{"formula": "Ni6IrPd", "sg": "P4/mmm", "xc": "DFT-r2SCAN", "fractional change in magnetic moment per fractional change in volume": 0.80, "B [GPa]": 222}
{"formula": "Ni3Ir", "sg": "Imm2", "xc": "DFT-r2SCAN", "fractional change in magnetic moment per fractional change in volume": 1.49, "B [GPa]": 246}
{"formula": "Fe3Rh4", "sg": "I4/mmm", "xc": "DFT-r2SCAN", "fractional change in magnetic moment per fractional change in volume": 0.37, "B [GPa]": 212}
{"formula": "CaMnAl9", "sg": "P63/mmc", "xc": "DFT-r2SCAN", "fractional change in magnetic moment per fractional change in volume": 2.61, "B [GPa]": 73.9}
{"formula": "Ti6IrBi2", "sg": "P-62m", "xc": "DFT-r2SCAN", "fractional change in magnetic moment per fractional change in volume": 4.81, "B [GPa]": 107}
{"formula": "MnCo2PtN", "sg": "P4/mmm", "xc": "DFT-r2SCAN", "fractional change in magnetic moment per fractional change in volume": 0.49, "B [GPa]": 213}
{"formula": "MnPd5Si", "sg": "P4/mmm", "xc": "DFT-r2SCAN", "fractional change in magnetic moment per fractional change in volume": 0.26, "B [GPa]": 166}
{"formula": "MnPd3Pt4", "sg": "C2/m", "xc": "DFT-r2SCAN", "fractional change in magnetic moment per fractional change in volume": 0.34, "B [GPa]": 215}
{"formula": "Ti6RuSi2", "sg": "P-62m", "xc": "DFT-r2SCAN", "fractional change in magnetic moment per fractional change in volume": 11.5, "B [GPa]": 143}
{"formula": "VMoAu", "sg": "C2/m", "xc": "DFT-r2SCAN", "fractional change in magnetic moment per fractional change in volume": 2.86, "B [GPa]": 172}
{"formula": "Nb2Fe5GeB2", "sg": "P4/mbm", "xc": "DFT-r2SCAN", "fractional change in magnetic moment per fractional change in volume": 4.87, "B [GPa]": 195}
{"formula": "Mn3Fe2Sn(PO4)6", "sg": "P1", "xc": "r2SCAN+U", "fractional change in magnetic moment per fractional change in volume": 0.19, "B [GPa]": 135}